DFT results

r²SCAN predicts that Cs2RbHgH5 (I4/mcm) has a hydrogen 1s occupation number per atom of 1.6 and a centroid of the occupied H 1s PDOS (E$_{VBM}$ = 0) of -1.88 eV.
r²SCAN+U predicts that β-NiB$_4$O$_7$ has a hole eff. mass (b direction) of 1.8 m_e, an effective mass of holes in the c direction of 2.0 m_e and an a-axis hole mass m$_h$,a of 2.9 m_e.
r²SCAN gives tetragonal CrRuGa (#107) a formation enthalpy of -0.17 eV atom⁻¹.
r²SCAN gives NaPb (I41/acd) an elastic stiffness constant C$_{11}$ of 30.1 GPa, an elastic stiffness constant C$_{12}$ of 9.8 GPa, an elastic stiffness constant C$_{13}$ of 12.6 GPa, an elastic stiffness constant C$_{33}$ of 31.4 GPa, an elastic stiffness constant C$_{44}$ of 13.0 GPa and an elastic stiffness constant C$_{66}$ of 10.7 GPa.
r²SCAN predicts that monoclinic Ag$_2$Au$_4$Sn$_3$ (#12) has an average net Bader charge per Ag atom of 0.16 e, an average net Bader charge per Au atom of -0.58 e and an average net Bader charge per Sn atom of 0.67 e.
r²SCAN gives Sc6Si5 (Ibam) an average net Bader charge per Sc atom of 1.49 e and an average net Bader charge per Si atom of -1.78 e.
r²SCAN predicts that Pt7Cu (Fm-3m) has an absorptive part of the interband relative permittivity at 3 eV of 9.4 and an absorptive part of the interband relative permittivity at 5 eV of 4.4.
r²SCAN+rVV10 predicts that monoclinic CaLa$_2$ZrAs$_4$ (#10) has a V/N of 25.9 Å³/atom.
r²SCAN predicts that W2Rh5Ir (Amm2) has a Fermi-level DOS including spin-orbit effects of 0.73 per eV per atom and a binding energy per atom relative to free atoms (SOC included) of 6.28 eV atom⁻¹.
r²SCAN predicts that Y2CrNiSi2C (Cm) (remark: metallic, and in good metals electrons carry most of the heat) has a bulk/shear modulus ratio of 1.54, a speed of sound (longitudinal) of 6.61 km s⁻¹, a transverse speed of sound of 3.90 km s⁻¹, an average elastic wave velocity v$_m$ of 4.32 km s⁻¹, a Debye temperature T$_D$ of 511 K and a minimum lattice thermal conductivity of 1.3 W m⁻¹ K⁻¹.
r²SCAN+rVV10 gives tetragonal Na$_4$VS$_4$ (#121) a hole effective mass m$_h$* in the (001) plane of 12 m_e and an effective mass of holes in the c direction of 19 m_e.
r²SCAN gives CaAlAs (Pnma) a shortest Al–As bond length of 2.49 Å and a shortest Ca–As bond length of 2.97 Å.
r²SCAN+rVV10 gives monoclinic Cs$_3$NdAc$_2$Se$_6$ (#12) an a-axis hole mass m$_h$,a of 0.95 m_e, a hole eff. mass (b direction) of 0.96 m_e and a hole effective mass m$_h$* normal to the (001) plane of 3.1 m_e.
r²SCAN+rVV10 gives AgSnSb2Te4 (P2/m) an optical reflectivity R at 450 nm of 78 %, an optical reflectivity R at 550 nm of 75 %, an optical reflectivity R at 633 nm of 73 % and an optical reflectivity R at 650 nm of 72 %.
r²SCAN gives rhombohedral ZrTi$_6$Pb$_4$ (#166) a V/N of 20.3 Å³/atom.
r²SCAN gives tetragonal PdInSb (#131) (remark: metallic, and in good metals electrons carry most of the heat) a bulk/shear modulus ratio of 3.80, a speed of sound (longitudinal) of 3.79 km s⁻¹, a transverse speed of sound of 1.67 km s⁻¹, an average elastic wave velocity v$_m$ of 1.89 km s⁻¹, a Debye temperature T$_D$ of 198 K and a minimum lattice thermal conductivity of 0.49 W m⁻¹ K⁻¹.
r²SCAN+U predicts that triclinic BiCuIrO$_5$ (#2) has an iridium 5d occupation number per atom of 6.5, an occupied Ir 5d band centre relative to E$_F$ of -4.02 eV, an oxygen 2p occupation number per atom of 4.9 and an occupied O 2p band centre relative to E$_F$ of -4.28 eV.
r²SCAN+rVV10 predicts that K2PrSmS4 (P2/m) has an average electron effective mass of 0.59 m_e.
r²SCAN+U predicts that LiCoP2O7 (P21) has a maximum spin moment within an atomic sphere of 3.06 Bohr magnetons, a mean spin-splitting energy over the uppermost 1 eV of the occupied bands of 0.020 eV, an average spin splitting in the lowest 1 eV of unoccupied states of 0.002 eV and an energy of the lowest competing magnetic order relative to the lowest altermagnetic order of 0.1 meV per magnetic atom.
r²SCAN gives Ag7Au3Zn (P3m1) an absorptive part of the interband relative permittivity at 0.5 eV of 151, an absorptive part of the interband relative permittivity at 0.75 eV of 58, an absorptive part of the interband relative permittivity at 1 eV of 33, an absorptive part of the interband relative permittivity at 1.25 eV of 21, an absorptive part of the interband relative permittivity at 1.5 eV of 12 and an absorptive part of the interband relative permittivity at 2 eV of 5.1.
r²SCAN predicts that Ta5Nb5Si6 (Cm) has an elastic stiffness constant C$_{46}$ of 2.2 GPa.
r²SCAN predicts that monoclinic Li$_4$CuTaO$_6$ (#5) has a binding energy per atom relative to free atoms (SOC included) of 5.10 eV atom⁻¹.
r²SCAN predicts that orthorhombic VRhPt (#63) has a V/N of 13.9 Å³/atom.
r²SCAN gives tetragonal Hf$_4$VIr$_3$ (#139) a shortest Hf–Ir bond length of 2.81 Å and a shortest Hf–V bond length of 2.82 Å.